Calculated properties

[WC] PtPd5V2 (I4/mmm, no. 139) (remark: doubtful: it includes the strain energy of another functional's geometry): ΔH_mix relative to VPt3 (Pm-3m) and VPd3 (Pm-3m) = -11.21 meV atom⁻¹
[WC] PtPd2V (P4/mmm, no. 123) (remark: doubtful: it includes the strain energy of another functional's geometry): ΔH_mix relative to VPt3 (Pm-3m) and VPd3 (Pm-3m) = -17.65 meV atom⁻¹